Computed values

When subsurface interstitial F under the Ni/Si-terminated NiSi(111) surface (axes b < a < c, 1.3 F atoms/nm², most stable site 2.15 to 4.3 Å deep) is calculated with BEEF-vdW on rescaled rev-vdW-DF2 geometries (remark: the same calculation in rev-vdW-DF2 missed its lab check on pure metals; a host atom moved far off its site), the absorption energy E_abs of F referenced to HF(g) − 1/2 H₂(g) (negative when exothermic) is 2.41 eV and the energy referenced to fluorine adsorbed on the surface is 4.20 eV.
When an iron interstitial defect in baddeleyite-type HfO₂ (charge 0, spin 1, about C1 symmetry, nucleus: Hf with 7 O at 2.10 to 2.24 Å and 1 Fe at 2.73 Å, 2.73 Å from the atom with the most spin) is calculated with DD-PBE0 on HSE06 geometries (remark: hardly checked against measurements for such a metal; the orbital term is left out, and may be large; the isotropic part lacks core polarization), the Hf-177 isotropic HFCC is -2.17 MHz and the b(¹⁷⁷Hf) in A∥ = a + 2b is -2.42 MHz.
When antipolar Pbca Hf₀.₅Zr₀.₅O₂ with a cation-site Sn fraction of 6.25% and an uncompensated O-site vacancy fraction of 3.12% (unstressed, disorder represented by a single Hf₁₅Zr₁₅Sn₂O₆₂ quasirandom cell) is calculated with r2SCAN+rVV10 (remark: not checked against measurements), the energy difference from the polar Pca2_1 phase, E − E(Pca2_1) is -11.6 meV per formula unit.
When a pair made of arsenic on the nitrogen site and a vacant gallium site in GaN (M_tot = 1 μ_B at q = 0, M_tot = 0 μ_B at q = -1) is calculated with r2SCAN (remark: the same atoms are lower as another defect; it has rearranged away from the named sites; the carrier changes its orbital on the way; one vibration describes it poorly; a real capture probably passes through an excited state; one charge is never the lowest (negative U); from an extrapolated curve; such barriers missed their lab check, and real ones can be far lower), the classical thermal barrier for electron capture from the 1D configuration-coordinate model, starting charge state 0 is 1.05 eV, the Eb (Marcus), electron capture, q = 0 is 0.40 eV and the Marcus activation energy for hole capture by the defect in charge state -1 is 0.01 eV.